When the (010) face of magnesium telluride (MgTe) (Pmmn) (14.0 Å thick) is calculated with BLYP, the surface energy is 0.19 J/m².